Within PBEsol, rhombohedral LaCuO₃ is found to have a near-Fermi-level density of states (DOS, window half-width ≈ 0.4 eV) of 0.261 states/eV per atom.

tetragonal CaMnRhP₂ (I-4m2, No. 119) was studied in PBEsol, where its mean atomic volume equals 15.0 Å³/atom.

rhombohedral MgHg₂Zn₂Se₅ (R3m, No. 160) was studied in PBEsol, where its B0 equals 54 GPa.

Pt2NiGe3 (R3m) was studied in PET-OMat-S (machine-learned potential), where its formation energy equals -0.28 eV per atom.

Within PBEsol, orthorhombic Nb₃Al₂Mo₃ (Immm, No. 71) is found to have a Debye temperature from elastic wave velocities of 359.5 K.

Lu2MnIr4As3 (P-4m2) was studied in SevenNet-l3i5 (machine-learned potential) (remark: not the ground state; doubtful: it relaxed to a cell whose proportions differ from the given one's by over 8%; without LO-TO splitting), where its highest optical phonon frequency at Γ equals 305 1/cm.

Within r2SCAN, tetragonal Ag₈Pb (I4/mmm, No. 139) (remark: doubtful: the k-mesh, or the interpolation on it, may be too coarse) is found to have an average nearest-neighbor distance of 2.875 Å, a cell parameter a of 8.989 Å and a unit-cell parameter c of 4.115 Å.

Within r2SCAN, orthorhombic CsRbLi₂Br₄ (Imm2, No. 44) (strained +2.4% in shear between [100] and [010]) (remark: doubtful) is found to have a directionally averaged hole effective mass (harmonic mean) of 1.320 mₑ.